| Crystal | Space group | Case | Functional | Volume per atom [Å3/atom] |
|---|---|---|---|---|
| SiGe | Pmma | +2.4% uniaxial strain along [001] | GFN1-xTB (tight binding) | 23.3 |